## InAlGaB2N5 (Cm)
AM05 results
remark: doubtful: it includes the strain energy of another functional's geometry
energy of mixing from GaAl2B2N5 and GaIn2B2N5 in the Cm structure: 35.46 meV/atom